nickel monosilicide (Pnma, No. 62), tungsten atom occupying a nickel lattice site (W_{Ni})
functional: r²SCAN
Bader charge of W: 0.14 e
magnetic moment of W: 0.0 μB
relaxation volume: 8.7 Å³
shortest W-Si distance: 2.36 Å
shortest W-Ni distance: 2.69 Å

clean W(110), Mo(CO)6 adsorbed on a full inhibitor layer of ethanol (bound by EtOH → C2H5O* + ½ H2; 6.7 per nm²), 1.48 nm² cell
functional: optB88-vdW//r2SCAN+rVV10
remark: not checked against measurements; it binds more strongly between the inhibitors
molecular adsorption energy (negative if bound): -0.54 eV